antiperovskite Mg₃SbN; r²SCAN (remark: without LO-TO splitting); highest zone-center phonon frequency: 457 cm⁻¹
Ba₃SeS₂ (space group P-3m1), at 600 kelvin; r2SCAN+rVV10; frequency below which heat is carried in 100 nm grains (50%): 56 cm-1; frequency below which heat is carried in 100 nm grains (90%): 97 cm-1
ilmenite-type NiMnO3 (space group R-3); HSE06; electronic permittivity: 6.46; refractive index: 2.54; birefringence: 0.152; reflectance below the gap: 0.190; electronic polarisability: 7.30 Å³ per formula unit
Be2SnGeP4 (space group I-4), electrons; HSE06 with spin–orbit coupling; Seebeck coefficient at 900 K (doping 1e+18 per cm³): -648 μV/K; Seebeck coefficient at 900 K (doping 1e+19 per cm³): -451 μV/K; Seebeck coefficient at 900 K (doping 1e+20 per cm³): -264 μV/K; Seebeck coefficient at 900 K (doping 1e+21 per cm³): -125 μV/K
MgFeP₂O₇ (space group P-1); r2SCAN+U; mean on site force constant (Mg): 155 N/m; mean on site force constant (Fe): 169 N/m; mean on site force constant (P): 1032 N/m; mean on site force constant (O): 370 N/m
CaCo₃V₄O₁₂ (space group P1); r2SCAN+U; vibrational free energy (50 K): 66 meV/atom; vibrational free energy (100 K): 64 meV/atom; vibrational free energy (200 K): 56 meV/atom; vibrational free energy (298 K): 40 meV/atom; vibrational free energy (600 K): -44 meV/atom; vibrational free energy (1000 K): -211 meV/atom
RbPt₂S₃ (space group R-3m); r2SCAN with spin–orbit coupling (remark: The undoped crystal's own electrons and holes change the coefficient by 10 μV/K or more up to 10¹⁸ per cm³ at 900 K, and the second set's often at heavier doping and lower temperature too. Those values hang on the gap, and on giving electrons and holes the same relaxation time. r2SCAN usually makes a gap too narrow. HSE06 gives these bands a gap of 2.07 eV); undoped Seebeck coefficient (a, 900 K): -674 μV/K; undoped Seebeck coefficient (c, 900 K): -530 μV/K
Cu2WS4 (space group P-42m), at 300 K; r2SCAN+rVV10; frequency below which heat is carried in 100 nm grains (50%): 55 cm-1; frequency below which heat is carried in 100 nm grains (90%): 111 cm-1